DFT results

[r2SCAN+rVV10 with HSE06 band edges] film of Te (10-10) [P3_121] on HfO2 (110) [Fm-3m]: valence offset (film less substrate) = 1.92 eV, conduction offset (film less substrate) = -3.10 eV
[HSE06] film of AlGaAs2 (100) [P-4m2] [zincblende (110)] on SiGe (110) [F-43m] (remark: not checked against measurements): valence offset (film less substrate) = -0.64 eV, conduction offset (film less substrate) = 0.10 eV
[r2SCAN+rVV10 with HSE06 band edges] film of Ac2O3 (0001) [P-3m1] on SrMg2Bi2 (0001) [P-3m1]: valence offset (film less substrate) = -3.41 eV, conduction offset (film less substrate) = 0.90 eV
[r2SCAN+rVV10 with HSE06 band edges] film of Gd2O3 (110) [Ia-3] on Pr2O3 (110) [Ia-3] (remark: 4f levels left out): valence offset (film less substrate) = -0.06 eV, conduction offset (film less substrate) = 0.28 eV